## Al(CH3)3Cl(ads) → Al(CH3)3(ads) + Cl(ads) on Al/Cu-terminated η2-CuAl(001) in the b < c < a axis setting
rev-vdW-DF2 results
remark: the saddle has no imaginary mode on a rigid slab; an earlier saddle may be higher
Al-Cl bond length in the transition state (breaking bond): 3.18 angstrom
net atomic Bader charges summed over the adsorbate in the transition state: -1.24 e
change in forward activation energy on including zero-point energy: -0.01 eV

## AlCl3(ads) → AlCl2(ads) + Cl(ads) on Al-terminated RuAl(100) at an Cl precoverage of 5.6 nm⁻², A = 1.07 nm²
rev-vdW-DF2 results
remark: the saddle has no imaginary mode on a rigid slab; the search may have missed a lower arrangement of the layer
Al-Cl bond length in the transition state (breaking bond): 3.22 angstrom
net atomic Bader charges summed over the adsorbate in the transition state: -0.40 e
change in forward activation energy on including zero-point energy: -0.02 eV